1. amorphous oxide of In and Ga in the atomic ratio 1:1, In atom (bonded to 5 O; 2.52 Å from the defect) at an O vacancy holding one H (charge +1; as H on metal; the missing O was bonded to 3 In; nearest metals In at 2.0 Å, In at 2.2 Å, In at 2.5 Å, Ga at 3.4 Å and In at 3.4 Å): r2SCAN meta-GGA (remark: such values missed their lab check, which had only other elements; a learned potential made the glass) nuclear quadrupole interaction constant C_Q(¹¹⁵In) 235 MHz, asymmetry parameter η of the electric field gradient tensor 0.76
2. bare tungsten(110), reaction HfCp2Me2 → Hf(C5H5)2Me* + Me* (HfCp2Me2 = bis(cyclopentadienyl)dimethylhafnium) at a full inhibitor layer of 3-hexyne (bound by hexyne → C6H9* + ½ H2; 3.4 per nm²), less one molecule per cell,, 1.48 nm² surface unit cell, gas-phase pressure of 10 Pa: transition-state theory on optB88-vdW//r2SCAN+rVV10 (remark: not checked against measurements; from a constrained structure, not a true saddle; with estimated vibrations) activation energy for reaction out of the adsorbed state from the Arrhenius equation at 250 °C 2.99 eV, log10(k/s⁻¹) from the adsorbed state at 250 °C -18.8, log10 of the site-normalized forward reaction rate in s⁻¹ at 250 °C, treating the reaction as irreversible -24.5
3. freestanding HfO2 membrane with (101) faces and 6 cation layers, derived from the tetragonal P42/nmc polymorph, indexed with a = 3.6 Å, b = 3.6 Å, c = 5.2 Å, coverage of 2 H2O per 45 Å² on each surface: PBEsol on r2SCAN+rVV10 geometries (remark: the same calculation in r2SCAN+rVV10 missed its lab check) surface energy γ (mean of both faces, relative to the crystal and free H2O at 0 K) 0.19 J/m², mean H2O uptake energy per molecule, relative to the adsorbate-free film (negative if downhill) -1.471 eV
4. MgO, C dopant on an O site (C_{O}), charge 0, spin 1, about D3d symmetry, nucleus: O with 6 Mg at 2.10 to 2.14 Å, 2.97 Å from the atom with the most spin, mean of 6 alike: r2SCAN on HSE06 geometries ¹⁷O quadrupolar coupling constant CQ 0.33 MHz, spin density integrated over the atom's Voronoi cell 0.040 electrons